Simulation summary

formula, space group, theory, mean nearest-neighbour (NN) distance of iron for a coordination number of 2 [Å]
Y2Mn3FeAl4C2, Fmmm, GGA-PBEsol, 1.924